Simulation summary

Compound & Space group & Case & Theory & Remark & Result \\
\hline
Ba2Zr2N3F3 & P4mm & -1.5% biaxial strain in the (001) plane & PBEsol & doubtful: the k-mesh, or the interpolation on it, may be too coarse & N(E) within ~0.2 eV of E_F 0.138 states/eV per atom \\
PdTiSi2 & No. 11 & -0.8% isotropic strain within the (100) plane & PBE & - & N(E) within ~0.2 eV of E_F 0.345 states/eV per atom; E(ε) − E(0) 1.100 meV atom⁻¹; average in-plane stress (tensile positive) -1.378 GPa \\
NiW2 & Fm-3m & - & r2SCAN+rVV10 & - & N(E) within ~0.2 eV of E_F 1.185 states/eV per atom \\
PdCo3GeSi3 & No. 6 & same cell size and shape as Pt3PdGeSi3 & PBEsol & - & N(E) within ~0.2 eV of E_F 0.511 states/eV per atom \\
ZrHfCN & No. 160 & +1% isotropic strain within the (0001) plane & PBE & - & N(E) within ~0.2 eV of E_F 0.246 states/eV per atom; Fermi velocity averaged over the Fermi surface 8.284 10⁵ m/s; E(ε) − E(0) 3.981 meV atom⁻¹; average in-plane stress (tensile positive) 5.082 GPa \\
MoNiBa2Se6 & No. 225 & pressurized to 3 GPa & PBE & - & N(E) within ~0.2 eV of E_F 0.748 states/eV per atom \\
SnMoS4 & No. 65 & pressurized to 3 GPa & LAK & - & N(E) within ~0.2 eV of E_F 0.413 states/eV per atom \\
YNbSe2Te2 & P-6m2 & - & PBE+D3(BJ) & - & N(E) within ~0.2 eV of E_F 0.963 states/eV per atom \\